{"compound": "tetragonal TbNbRu₂", "space_group": "P4/mmm, No. 123", "method": "r2SCAN", "B_0 [GPa]": 168}
{"compound": "rhombohedral YSc₁₅Ge₁₆O₅₆", "space_group": "R3̄m, No. 166", "method": "HSE06", "theoretical band gap with SOC [eV]": 5.60}